Q: What does B2GP-PLYP-D3(BJ)//ωB97X-D3(BJ) give for gaseous W(OH)3 (name: trihydroxotungsten) (remark: not checked against measurements; a ground state's spin is unsure)?
A: The ionisation energy (vertical) is 7.59 eV and the AIE is 6.19 eV.

Task: estimate the CCSD(T)//ωB97X-D3(BJ) result for gaseous (CF3)2CO (name: hexafluoroacetone).
Answer: ionisation energy (vertical) 12.06 eV, AIE 11.41 eV and EA_ad 1.29 eV

Q: What does ωB97M-V//ωB97X-D3(BJ) give for gaseous SnMe3(vinyl) (name: trimethyl(vinyl)tin) (remark: not checked against measurements)?
A: The ionisation energy (vertical) is 9.44 eV and the AIE is 8.57 eV.

Task: estimate the B2GP-PLYP-D3(BJ)//ωB97X-D3(BJ) result for gaseous PbBr3 (name: lead tribromide) (remark: not checked against measurements).
Answer: ionisation energy (vertical) 9.35 eV, IE_ad (rearranged cation structure) 8.38 eV, EA_v 4.05 eV, EA_ad 4.61 eV and vertical electron detachment energy of the anion 4.79 eV

Q: What does B2GP-PLYP-D3(BJ)//ωB97X-D3(BJ) give for gaseous TaCl3(NMe2) (name: trichloro(dimethylamido)tantalum) (remark: not checked against measurements)?
A: The ionisation energy (vertical) is 6.69 eV, the AIE is 6.28 eV and the EA_v is 0.45 eV.

Task: estimate the PBE0-D3(BJ)//ωB97X-D3(BJ) result for gaseous Hf(NH3) (name: amminehafnium) (remark: not checked against measurements).
Answer: ionisation energy (vertical) 5.39 eV and AIE 5.30 eV

Task: estimate the CCSD(T)//ωB97X-D3(BJ) result for gaseous SiH2(nPr) (name: dihydrido(propyl)silicon) (remark: not checked against measurements).
Answer: ionisation energy (vertical) 7.98 eV, AIE 6.96 eV, EA_v 0.69 eV and vertical electron detachment energy of the anion 1.72 eV

Q: What does r2SCAN-D4//ωB97X-D3(BJ) give for gaseous Hf(OH) (name: hydroxohafnium) (remark: not checked against measurements)?
A: The ionisation energy (vertical) is 6.48 eV and the AIE is 6.38 eV.

Task: estimate the ωB97M-V//ωB97X-D3(BJ) result for gaseous NCO (name: the neutral radical of the isocyanato ligand) (remark: not checked against measurements).
Answer: ionisation energy (vertical) 11.99 eV, EA_v 3.34 eV and vertical electron detachment energy of the anion 3.64 eV

Task: estimate the B2GP-PLYP-D3(BJ)//ωB97X-D3(BJ) result for gaseous Pd(CO)4 (name: tetracarbonylpalladium) (remark: not checked against measurements).
Answer: ionisation energy (vertical) 9.27 eV, AIE 8.49 eV, electron affinity (adiabatic, anion in loosely held pieces) 0.41 eV and vertical electron detachment energy of the weakly bound anionic fragment complex 1.00 eV

Q: What does ωB97M-V//ωB97X-D3(BJ) give for gaseous SiCl(OMe) (name: chloro(methoxo)silicon) (remark: not checked against measurements)?
A: The ionisation energy (vertical) is 9.79 eV, the AIE is 9.16 eV, the EA_ad is 0.32 eV and the vertical electron detachment energy of the anion is 0.76 eV.

Task: estimate the ωB97M-V//ωB97X-D3(BJ) result for gaseous C2F3I (name: trifluoroiodoethylene).
Answer: ionisation energy (vertical) 9.47 eV and AIE 9.19 eV